Computed values

Al2GaN2As in Imm2 by MACE-MPA-0 (machine-learned potential) → average volume per atom 13.9 A^3/atom
InAg in P-6m2 by r2SCAN+rVV10 → DOS near E_F (about ±0.2 eV) 0.269 states/eV per atom, ⟨v_F⟩ 11.84 10⁵ m/s
HfF2I2 in Cmmm by HSE06@PBE → calculated minimum direct energy gap 2.939 eV
γ-Ge3N4 in Fd-3m, +1.5% biaxial strain parallel to (001), zero out-of-plane strain by DFT (PBEsol) → calculated minimum direct energy gap 1.839 eV
ordered W0.875Mo0.125 in P-4m2, +1.6% strain along [001], no Poisson relaxation by EAM (force field) → energy relative to the unstrained structure 6.525 meV per atom, uniaxial stress (tension positive) 7.775 GPa
SbGaB2N4 in Amm2 by DFT (PBEsol) → average volume per atom 9.8 A^3/atom
Lu2RbCsSe4 in P-1, P-1 ordering by DFT (PBE) → average volume per atom 30.9 A^3/atom
MoVS3Se in P3m1, +0.75% uniaxial strain along [1-100] by PBE+D3(BJ) → mean lateral strain ε_lat -0.145 %